Calculated properties

According to PBEsol, CdZnSnGeO6 (R3, no. 146) has a hole mass (harmonic mean over directions) of 2.433 m_e.